Crystal & Symmetry & System & Method & Remark & Result \\
\hline
Ni4Al3Ge & R3 & (11-20) surface, ending in Al over NiGe and, on the other side, ending in Al over NiAl & DFT-r2SCAN & - & mean surface energy 1.92 J/m²; mean tensile surface stress averaged over directions 2.6 N/m \\
kesterite Cu$_2$BeSnSe$_4$ & - & erbium at the copper position, crystallographic site 2a located at 0, 0, 0 & r²SCAN with HSE06 band edges & further charges may be stable & zero phonon line (hole capture at charge 0) 0.60 eV; relaxation energy (hole capture at charge 0) 0.29 eV; mean phonon energy (hole capture at charge 0) 12 meV; classical barrier to nonradiative capture (hole capture at charge 0) 0.08 eV; emission peak if radiative (hole capture at charge 0) 0.31 eV; emission width at 300 K (hole capture at charge 0) 0.29 eV \\
Yb$_3$Cu$_4$Ge$_4$(121) & Immm, #71 & Cu termination above Ge & DFT-r2SCAN & - & outer atoms move out from slab middle (Cu) -0.35 Å \\
antipolar orthorhombic HfO$_2$ & - & hafnium self-interstitial & DFT-HSE06 & - & zero phonon line (hole capture at charge +3) 3.69 eV; relaxation energy (hole capture at charge +3) 0.71 eV; mean phonon energy (hole capture at charge +3) 74 meV; classical barrier to nonradiative capture (hole capture at charge +3) 3.10 eV; emission peak if radiative (hole capture at charge +3) 2.98 eV; emission width at 300 K (hole capture at charge +3) 0.57 eV \\